* ZrTiSnS₆ [P1]: HSE06+D3(BJ) calculated band gap 1.26 eV